Computed values

Within r²SCAN+SOC, a Pt atom occupying a Pd lattice site (Pt_{Pd}) (site 3 of 3) in La2Pd4InSi3 (lanthanum palladium indium silicide) [P-4m2] (on 1 of 16 sublattice sites) (remark: doubtful: it includes the strain energy of another functional's geometry) is found to have a substitutional energy of -0.6 eV.
Within SevenNet-0 (machine-learned potential), CdGaAsS [R3m] is found to have a volume per atom of 25 Å³ per atom.
Within PBEsol, a N atom occupying an O lattice site (N_{O}) (2-fold site) in YC3O6H3 [R3m] (on 1 of 12 sublattice sites) (remark: doubtful) is found to have a calculated width of the largest electronic gap close to E_F of 2.105 eV.
Within PBEsol, Fe3CoN4 (iron cobalt nitride) [P-43m] is found to have a volume per atom of 9 Å³ per atom.
A Ti atom occupying a Hf lattice site (Ti_{Hf}) in CuBiHfS4 (copper bismuth hafnium sulfide) [Imma] (on 1 of 4 sublattice sites) was studied in GAM, where its calculated width of the largest electronic gap close to E_F equals 0.437 eV and its calculated energy gap between occupied and unoccupied states equals 0.437 eV.
Within r²SCAN+D3(BJ), a neutral Cu interstitial in BaP2O4H4 [Ccce] (44-atom cell, from the pure elements) is found to have an energy of formation of 3.8 eV.
A (11-20)-oriented surface of In4NP3 [P3m1] (film thickness 4.0 Å) was studied in PBEsol+D3 (remark: doubtful: it includes the strain energy of another functional's geometry), where its E_surf equals 0.6 J/m2.
Within HSE06, a Fe atom occupying a W lattice site (Fe_{W}) (next to 4 V and 4 W) in Nb-V-W compound NbVW2 [F-43m] (x_Fe = 6.25%) is found to have an electronic DOS in a window of about ±0.4 eV centered on the Fermi energy of 0.640 states/eV per atom.
A Pb atom occupying a Ge lattice site (Pb_{Ge}) in Sr2Pt3Al4Ge (strontium platinum aluminum germanide) [P-4m2] (on 1 of 4 sublattice sites) was studied in PET-OMat-S (machine-learned potential), where its substitutional energy equals 0.9 eV.
A Ti atom occupying a vanadium lattice site (Ti_{V}) (site 2 of 2) in AuV4C2S [P-6m2] (on 1 of 16 sublattice sites) was studied in r²SCAN, where its electronic DOS in a window of about ±0.4 eV centered on the Fermi energy equals 0.608 states/eV per atom.
Y2CI2 [R-3m] was studied in r²SCAN+D3(BJ), where its hole effective mass (harmonic mean over directions) equals 0.479 m₀.
NaYSSe [R3m] was studied in r²SCAN, where its volume per atom equals 24 Å³ per atom.